Crystal	Case	Theory	Remark	Mean adsorption energy per H atom (H taken from gaseous ½ H2, negative if exothermic) [eV]
a layer of atomic H on the Co/Si-terminated CoSi2(110) surface	9.9 H atoms/nm²	BEEF-vdW on rescaled rev-vdW-DF2 geometries	the same calculation in rev-vdW-DF2 missed its lab check on pure metals; metastable, as a structure with another adatom moved lies lower	-0.16